Simulation summary

| formula | symmetry | system | theory | result |
|---|---|---|---|---|
| Ta8CaPd7 | Amm2 | far configuration | GGA-PBEsol | electronic DOS in a window of about ±0.4 eV centered on the Fermi energy 0.799 states/eV per atom; pair interaction energy (negative = attractive) -0.527 eV |
| Ba2CuO3 | Immm | - | SG4 | electronic DOS in a window of about ±0.4 eV centered on the Fermi energy 0.130 states/eV per atom |
| ZrPdNiSn | F-43m | neutral Zr vacancy, 32-atom cell | GGA-PBEsol | electronic DOS in a window of about ±0.4 eV centered on the Fermi energy 0.550 states/eV per atom |
| Hf3Zr3GaBi2 | P-62m | neutral Zr vacancy defect, 27-atom simulation cell | HSE06 hybrid DFT | electronic DOS in a window of about ±0.4 eV centered on the Fermi energy 0.421 states/eV per atom |
| YFeGe | I4/mmm | substitutional Pb impurity at the Ge site, 1 of 10 replaced | GGA-PBEsol | electronic DOS in a window of about ±0.4 eV centered on the Fermi energy 0.702 states/eV per atom; spin polarization near E_F -16.60 %; net spin magnetisation per cell 2.315 Bohr magnetons; maximum spin magnetic moment on a single atom 0.389 Bohr magnetons |
| Ti4C3S | P63/mmc | - | r²SCAN+D3(BJ) | electronic DOS in a window of about ±0.4 eV centered on the Fermi energy 0.267 states/eV per atom |
| Ta5W4Co | P4/mmm | - | HSE12s | electronic DOS in a window of about ±0.4 eV centered on the Fermi energy 0.582 states/eV per atom |
| TaNbRu6 | I4/mmm | neutral Nb vacancy defect, 32-atom simulation cell | r2SCAN meta-GGA | electronic DOS in a window of about ±0.4 eV centered on the Fermi energy 1.115 states/eV per atom |